{"compound": "BaSrNCl", "space_group": "R3m", "method": "hybrid DFT (HSE06)", "theoretical bandgap [eV]": 2.5}
{"compound": "LiTiIn2", "space_group": "P4/mmm", "method": "DFT (r2SCAN)", "remark": "the magnetic order is undecided", "maximum local magnetic moment [μB]": 0.37, "μ_0M_s [T]": 0.07, "absolute DOS spin polarization at E_F [%]": 35, "E(lowest non-FM order) − E(FM) [meV per magnetic atom]": 1}